Computed values

CdZnS2 in P3m1, (11-20) surface, 3.9 Å film by PBE0@PBE → electron affinity χ 2.92 eV
WSSe in R3m, rhombohedral, two-dimensional structure, 1 layer by PBE (remark: doubtful) → electron affinity χ 3.94 eV
gallium telluride, two-dimensional structure by r2SCAN → electron affinity χ 3.83 eV
TlGeF3, sheet by PBEsol → electron affinity χ 2.00 eV
ZrSSe in P-3m1, trigonal, two-dimensional structure, 2 layers by rSCAN → electron affinity χ 5.28 eV
BiSb₃Se₂Te₄ in Cm, monoclinic, two-dimensional structure, 3 layers by RPBE+D3 (remark: doubtful) → electron affinity χ 4.05 eV
ordered Cd₀.₈Zn₀.₂S₀.₄Se₀.₆(100) surface in Imm2, orthorhombic, 6.2 Å film by PBEsol → electron affinity χ 4.09 eV
ordered SnS₁.₂₅Se₀.₇₅, two-dimensional structure by PBE (remark: doubtful) → electron affinity χ 5.27 eV
InGa2SbAs2 in P3m1, (11-20) surface, 4.2 Å film by LDA → electron affinity χ 3.95 eV
CdSn5O6 in Pmm2, sheet, 2 layers by LDA (remark: doubtful) → electron affinity χ 3.75 eV
ordered Cd₀.₅Hg₀.₅S₀.₅Te₀.₅(11-20) surface in R3m, rhombohedral, 6.6 Å film by PBEsol → electron affinity χ 4.36 eV
wurtzite InN in P63mc, (10-10) surface, 15.3 Å film by HSE06 → electron affinity χ 4.86 eV; vs observed: InN (P63mc): electron affinity 5.8 eV (approximate value)
GaAl3Sb4 in R3m, (11-20) surface, 8.8 Å film by PBE → electron affinity χ 4.03 eV
tetragonal scheelite bismuth vanadate(001) surface, 8.7 Å film by PBE → electron affinity χ 5.28 eV
copper(I) sulfide, (001) thin film, about 8 Å thick, with Au for the outermost Cu by PBEsol → electron affinity χ 3.90 eV
alpha-PbO2-type SnO2 in Pbcn, (001) surface, 13.1 Å film by LAK → electron affinity χ 6.40 eV; vs observed: SnO2 (P42/mnm): electron affinity 4.8 eV
YSc2AlN4 in R3m, (11-20) surface, 4.8 Å film by LDA → electron affinity χ 2.70 eV
carbon(111) surface in Fd-3m, cubic, 16.4 Å film, hydrogen-capped by rSCAN → electron affinity χ 0.59 eV
alpha-quartz silica(0001) surface in P3₂21, trigonal, 7.3 Å film by r2SCAN+D3(BJ) → electron affinity χ 4.45 eV; vs observed: SiO2 (amorphous): electron affinity 0.9 eV (298 K)
Ga₂CuAgO₄(11-20) surface in P-6m2, hexagonal, 7.5 Å film by SCAN → electron affinity χ 4.17 eV
ordered In₀.₅Ga₀.₅Sb(11-20) surface in P3m1, trigonal, 8.9 Å film by PBEsol → electron affinity χ 3.87 eV
ordered SnS₀.₅Se₀.₅ in Pmc2₁, orthorhombic, two-dimensional structure, 2 layers by LDA (remark: doubtful) → electron affinity χ 3.79 eV
wurtzite magnesium telluride(10-10) surface, 16.0 Å film by PBE → electron affinity χ 3.43 eV
CuAgAs₂S₂(100) surface in Pmn2₁, orthorhombic, 3.9 Å film by LDA → electron affinity χ 4.92 eV